Simulation summary

Task: estimate the r2SCAN+rVV10 result for HgTl2S2 in Ibam (no spin).
Answer: computed Eg 0.87 eV

Q: What does r2SCAN+U give for Cr5Lu7O18 in P2_1/c?
A: The computed Eg is 2.97 eV.

Q: What does r2SCAN+rVV10 give for ThBi2 in I4/mmm?
A: The magnetic moment per atom is 0.00 Bohr magnetons per atom.

Task: estimate the r2SCAN+D4 result for SiH2Te in P2_1/c.
Answer: density ρ 3.39 g/cm^3 and energy relative to competing phases 15 meV per atom

Q: What does r2SCAN+rVV10 give for Mg4Rb3Sb5O18 in P321?
A: The volume is 16.4 Å³/atom.

Task: estimate the PBE result for USeS in Pnma.
Answer: density ρ 8.94 g/cm^3, energy relative to competing phases -34 meV per atom, cohesive energy of the solid 5.29 eV per atom and density of states at the Fermi level 2.30 per eV per atom

Q: What does PBE give for VPt8 in I4/mmm?
A: The magnetic moment per atom is 0.00 Bohr magnetons per atom.

Q: What does G0W0 from r2SCAN give for KTaCl6 in I-4?
A: The computed Eg,dir − Eg (G0W0, no excitonic effects) is 0.02 eV.

Q: What does r2SCAN give for Mo2TiN2 in P-3m1 (no spin)?
A: The formation energy from the elements is -0.96 eV per atom.

Task: estimate the r2SCAN result for Mn2CdTe4 in Imma.
Answer: formation energy from the elements -0.38 eV per atom

Task: estimate the r2SCAN+U result for MnCs2TeO6 in P-6m2.
Answer: volume 18.7 Å³/atom

Task: estimate the DD-RSH-CAM with spin-orbit coupling result for La2SrH8 in I4/mmm.
Answer: computed energy by which the lowest direct gap exceeds the band gap with the DD-RSH-CAM functional 1.57 eV

Task: estimate the PBE result for CrTl2O4 in C2/m (no spin).
Answer: density ρ 6.28 g/cm^3 and cohesive energy of the solid 4.43 eV per atom
As measured, CrTl2O4 (Pnma) has a density of 6.91 g/cm³.

Task: estimate the r2SCAN result for AlZnRhNi in R3m.
Answer: magnetic moment per atom 0.04 Bohr magnetons per atom

Task: estimate the r2SCAN result for Y2SeS2 in Fddd.
Answer: formation energy from the elements -2.33 eV per atom

Task: estimate the r2SCAN result for Li2FeSi5O12 in C2.
Answer: density ρ 3.38 g/cm^3, energy relative to competing phases 85 meV per atom and cohesive energy of the solid 5.96 eV per atom